PET-OMAD-S (machine-learned potential) run on VRe4 (space group Fmmm) finished: formation energy from the elements = 0.09 eV per atom